Simulation summary

* TaSiC2 (Cm): PET-OMat-S (machine-learned potential) average volume per atom 11.9 A^3/atom
* Fe4CoAl2 (R-3m): SOGGA density of states within about 0.4 eV of the Fermi energy 0.963 states/eV per atom, spin polarisation near the Fermi level 13.60 %, largest atomic spin magnetic moment 2.052 μ_B
* RhNiCu2 (C2/m), (010) face, 6.4 Å slab: BLYP vacuum work function 4.13 eV
* LuSc3C3 (Cc): HSE06 average volume per atom 14.0 A^3/atom